Computed values

DFT (r2SCAN) run on amorphous gallium-zinc oxide (1:2 Ga:Zn), Ga atom (bonded to 4 O; 3.35 Å from the defect) at interstitial H (charge +1; as a hydroxyl; nearest metals Zn at 2.5 Å, Zn at 2.5 Å, Zn at 2.7 Å, Zn at 2.9 Å and Zn at 3.2 Å) (remark: such values missed their lab check; a learned potential made the glass; includes a lasting rearrangement of the glass) finished: quadrupole coupling C_Q of ⁷¹Ga = -5.3 MHz, field-gradient asymmetry η = 0.28
r2SCAN ΔSCF on r2SCAN+rVV10 geometries run on clean (110)-oriented RuAl surface, surface Ru atom (bonded to 6 Al and 4 Ru, and to O and Si of the adsorbate; 0.2 Å above the adsorbate-free surface's top heavy atom) beside reacted Si(OEt)4 (split into C6H15O3Si (on Al and Ru) and C2H5O (on Al and Ru)), adsorbed at a surface density of 1.00 × 10¹⁴ per cm² (remark: its lab check passed, but had no case like this; its calibration, in a metal, may not carry over; other products may be lower) finished: core-level Ru 3d5/2 binding energy (from the Fermi level, calibrated to one measured line) = 279.01 eV
harmonic transition-state theory on optB88-vdW//rev-vdW-DF2 run on cyclo[CCHCH(O)CHCHCH]* + O* → cyclo[CCCH(O)CHCHCH]* + OH* on Rh(211) (remark: the same calculation in rev-vdW-DF2 missed its lab check on barriers) finished: log10 of the forward rate constant in s⁻¹ (200 °C, per site at unit coverages) = 1.7, log10 of the forward rate constant in s⁻¹ (300 °C, per site at unit coverages) = 3.7, log10 of the forward rate constant in s⁻¹ (400 °C, per site at unit coverages) = 5.1, log10 of the backward rate constant in s⁻¹ (300 °C, per site at unit coverages) = -0.6
TASK on r2SCAN geometries run on Si (Fd-3m) with Ga on 0.781% of the Si sites (3.9×10²⁰ cm⁻³), periodic array of neutral dopants, at the undoped r2SCAN lattice, no spin-orbit coupling (remark: not checked against measurements) finished: band velocity relative to the undoped band's (corrected for the array's band folding, at the Fermi surface) = 0.97, spectral weight kept by the unfolded band (at the Fermi surface) = 91 %, share of the band on Ga (at the Fermi surface) = 4.4 %, share of the band on the replaced atom before doping (at the Fermi surface) = 0.8 %
DFT (r2SCAN) run on Au [No. 225], substitutional W on the Au site at the maximum of the generalized stacking fault energy (GSFE) curve for 1/6[11-2] slip on the (111) plane (remark: not checked against measurements) finished: segregation energy (on the site nearest the fault plane, negative if bound) = 0.141 eV, segregation energy (on the lowest site near the fault, negative if bound) = 0.011 eV, change in the fault energy per 1% of sites (estimated for a dilute random solution) = 7.4 mJ/m²
hybrid DFT (HSE06) run on beta-Ga2O3 [C2/m], Te on O's site, on the O site with 3 Ga neighbours at a mean 1.91 Å, net spin 1 μB at charge +1 and 0 μB at charge 0 (remark: one charge is never the lowest (negative U)) finished: mass-weighted displacement ΔQ between the charge states (+1/0) = 3.81 amu^½ Å, largest displacement of an atom between the charge states (+1/0) = 0.27 Å
PBEsol ΔSCF on r2SCAN+rVV10 geometries run on AlN(0001) surface with 3/4 of the topmost Al atoms terminated by NH2 and the remaining 1/4 by NH3, C atom (bonded to 3 H and Al; one of 2 alike) of intact adsorbed AlMe2Cl, adsorbed at a surface density of 1.00 × 10¹⁴ per cm² (remark: not checked against measurements; the slab has an unscreened polarization field) finished: core-level C 1s binding-energy shift (relative to C bonded to 3 H and Al in gaseous AlMe2Cl) = -2.80 eV
LAK on r2SCAN geometries run on amorphous In-Zn oxide (In:Zn = 2:1), In atom (bonded to 5 O at 2.09 to 2.24 Å), defect-free, quenched sample 2 (remark: such values missed their lab check, which had only other elements; a learned potential made the glass; the sign means little, as η is near 1) finished: quadrupole coupling C_Q of ¹¹⁵In = -85 MHz